Computed values

compound, symmetry, system, method, remark, result
PdPt2Ti2, "P4/mbm, #127", "neutral Ti monovacancy (V_Ti), 30-atom cell, from the pure elements", PET-OMat-S (machine-learned potential), -, energy of formation 2.6 eV
RhTi5, "P4/mmm, #123", "vanadium-on-Ti substitution (next to 1 Rh and 12 Ti), 1 in 20", HSE06, -, substitutional energy 0.1 eV
Fe2W5MoS8, "P1, #1", -, MACE-MPA-0 (machine-learned potential), -, formation energy per atom -0.4 eV/atom
Al8Cu3Ag2, "Cmmm, #65", "neutral Al monovacancy (V_Al) (10-fold site), 26-atom cell", r2SCAN, -, DOS near E_F (about ±0.4 eV) 0.255 states/eV per atom
SnVS4, "Pmn2_1, #31", -, r2SCAN+D3(BJ), -, formation energy per atom -0.8 eV/atom
Fe2BaSi2, "I4/mmm, #139", "(101) face, 11.4 Å film", r2SCAN, -, DOS near E_F (about ±0.2 eV) 0.448 states/eV per atom; degree of spin polarisation around E_F 4.45 %; highest spin moment of any atom 2.354 Bohr magnetons
Al2Zn4Sc3, "C2/m, #12", "(010) face, 6.5 Å film", r2SCAN, -, γ_surf 1.6 J/m²
Lu12AsPS8, "Amm2, #38", -, PET-OMAD-S (machine-learned potential), -, volume per atom 20 A^3/atom
Cu3Ni8, "C2/m, #12", "(100) face, 11.3 Å film", PBEsol, -, γ_surf 2.7 J/m²
Ni4YAs2, "P4_2/mnm, #136", "(001) face, 9.3 Å film", SOGGA, -, DOS near E_F (about ±0.2 eV) 0.866 states/eV per atom
Fe3Mn2Ge3, "R-3m, #166", -, TM, doubtful: it includes the strain energy of another functional's geometry, formation energy per atom -0.2 eV/atom
Ni2LaMgAs2, "C2/m, #12", -, optPBE-vdW, -, DOS near E_F (about ±0.4 eV) 0.477 states/eV per atom